{"compound": "Ir", "space_group": "Fm-3m, cubic", "system": "tungsten as a solute on the (111) face, (332) vicinal, no reconstruction, step B (close-packed, triangular microfacet), 12.5 Å terraces, 1 W/8.1 Å of step, vs. first-layer W_Ir at mid-terrace", "method": "DFT-PBEsol", "remark": "not checked against measurements", "site energy (in place of a step-edge Ir atom) [eV]": 0.06, "site energy (in place of a top-layer Ir atom at the step's foot) [eV]": -0.44, "site energy (attached to the step as an adatom, with the extra Ir atom at the bulk's energy) [eV]": 1.16, "site energy (as an adatom on the terrace, with the extra Ir atom at the bulk's energy) [eV]": 2.26}
{"compound": "CdSe", "space_group": "P63mc", "system": "interstitial Cu at the I2 stacking fault on (0001), charge +1, relative to its lowest site in the bulk on the polar fault's lower-energy side", "method": "r2SCAN (VASP)", "remark": "not checked against measurements; uncertain by about 0.01 eV from the potential step across the fault", "site energy (0.5 Å from the fault's middle towards the anion face, beside 3 Se) [eV]": 0.022, "site energy (1.1 Å from the fault's middle towards the cation face, beside 3 Se and 1 Cd) [eV]": 0.531, "site energy (1.3 Å from the fault's middle towards the anion face, beside 4 Se) [eV]": 0.037, "site energy (1.6 Å from the fault's middle towards the anion face, beside 3 Se) [eV]": 0.001, "site energy (1.9 Å from the fault's middle towards the cation face, beside 3 Se) [eV]": 0.022, "site energy (2.2 Å from the fault's middle towards the cation face, beside 4 Se) [eV]": 0.057}
{"compound": "W", "space_group": "Im-3m, cubic", "system": "tin as a solute on the (110) face, (5 4 -1) vicinal without reconstruction, 11.6 Å wide terraces separated by steps running along [1-11], Sn–Sn spacing 8.2 Å parallel to the steps, with respect to Sn replacing an outermost-layer W atom midway between steps", "method": "RPBE on rescaled PBEsol geometries", "remark": "not checked against measurements; the guest largely left this site as it relaxed", "site energy (in place of a top-layer W atom at the step's foot) [eV]": 1.39}
{"compound": "AlN", "space_group": "F-43m", "system": "O on N's site at the intrinsic stacking fault on (111), charge +1, relative to its site in the bulk on the polar fault's lower-energy side", "method": "HSE06 on r2SCAN geometries (VASP)", "remark": "not checked against measurements; uncertain by about 0.02 eV from the potential step across the fault", "site energy (0.3 Å from the fault's middle towards the anion face, in hexagonal stacking) [eV]": 0.318, "site energy (2.2 Å from the fault's middle towards the cation face, in hexagonal stacking) [eV]": 0.069, "site energy (4.7 Å from the fault's middle towards the cation face, in cubic stacking) [eV]": -0.004}